adsorbed AsH3 on bare Al(111) (intact molecule, surface coverage 0.91 nm^-2) was studied in r²SCAN+rVV10, where its shortest bond from adsorbate As to surface Al equals 2.74 angstrom and its maximum change in As–H bond length upon adsorption equals -0.004 angstrom.